Calculated properties

PtNi6CuAl8 in Pmmm; WC; density of states within about 0.4 eV of the Fermi level 0.348 states/eV per atom
orthorhombic ZrTi₂VC₄ (zirconium titanium vanadium carbide) in Pmmm, No. 47, -3.6% biaxial strain in the (001) plane; DFT (PBE); lattice constant a 2.987 Å; lattice constant b 4.252 Å; lattice constant c 6.345 Å; density 5.893 g/cm³; mean distance to the nearest neighbour 2.112 Å; shortest distance from Ti to its first shell of neighbours 2.127 Å
orthorhombic zirconium ruthenium phosphide, +1% uniaxial strain along [001]; r2SCAN meta-GGA; longest distance from P to its first shell of neighbours 2.766 Å; mean transverse strain -0.291 %
orthorhombic CsPbSnI₅ (cesium lead tin iodide) in Fmmm, No. 69, +1% uniaxial strain along [010], other dimensions held; revPBE+D3(BJ); energy relative to the unstrained cell 0.475 meV/atom; uniaxial stress, positive in tension 0.366 GPa